When MoS2 (molybdenite, P63/mmc) is measured, the formation enthalpy is -271.8 kJ/mol (298.15 K). PBE+D3(BJ) gives 3R-MoS2 in R3m an enthalpy of formation of -1.0 eV atom⁻¹. PBE+D3(BJ) gives a sheet of tin copper oxide SnCuO2 in P4mm (1-layer slab) an enthalpy of formation of -0.7 eV atom⁻¹.